DFT results

[r2SCAN meta-GGA] ZnInGaO4 in R3m, no. 160, Pb_Zn, modeled as ordered, charge state q = +2: smallest eigenvalue of the on-site force-constant matrix of Pb = 22.8 eV/Å², intermediate principal value of the onsite force-constant tensor Φ_ii of the lead atom = 22.8 eV/Å², Pb self-force constant along the stiffest principal axis = 24.8 eV/Å²